{"formula": "SiClI⁻ formation by electron attachment to gas-phase SiClBrI with loss of a neutral bromine atom", "xc": "B2GP-PLYP-D3(BJ)//ωB97X-D3(BJ)", "remark": "not checked against measurements", "thermodynamic threshold energy at 0 K [eV]": 0.76}
{"formula": "the gas-phase dissociative ionization e⁻ + RhH(PF3) → Rh(PF3)⁺ + H + 2 e⁻", "xc": "ωB97M-V//ωB97X-D3(BJ)", "remark": "not checked against measurements; unsure, as CCSD(T) disagrees", "thermodynamic threshold energy at 0 K [eV]": 10.39}